PET-OMat-S (machine-learned potential) gives Bi substituting for Zr (site 1 of 2) in Zr2Ti3NbN6 in P3m1 (1 in 8) a substitution energy E_sub of 7.1 eV.
r2SCAN+rVV10 predicts that a Cl_{O} center in cubic Ca₆Mg₂O in Fm-3m (on 1 of 4 sublattice sites) has a substitution energy E_sub of 2.7 eV.
DFT-r2SCAN gives a Si_{Al} center in hexagonal aluminum diboride in P6/mmm (on 1 of 8 sublattice sites) a substitution energy E_sub of 2.3 eV.
BEEF-vdW gives a Cd_{Ta} center in TaV₂ Laves phase in Fd-3m (on 1 of 8 sublattice sites) a substitution energy E_sub of 1.7 eV.
PET-OMat-S+D3(BJ) (machine-learned potential) gives a B-for-Zn substitution (site 1 of 2) in MgHgZn2Te4 in I-4, no. 82 (sublattice concentration 1/8) a substitution energy E_sub of 2.5 eV.
DFT-PBEsol gives a Bi_{Se} center (site 1 of 2) in triclinic Pb₇S₂Se₃Te₂ in P-1 (on 1 of 6 sublattice sites) a substitution energy E_sub of 2.0 eV.
DFT-HSE06 predicts that a W_{Ta} center in trigonal Ti₃Ta₂NbRu₆ in P-3m1 (on 1 of 8 sublattice sites) has a substitution energy E_sub of 1.9 eV.
DFT-HSE06 predicts that Si substituting for Sn in stannite Cu2HgSnSe4 in I-42m (1 in 5) (remark: doubtful: it includes the strain energy of another functional's geometry) has a substitution energy E_sub of -0.2 eV.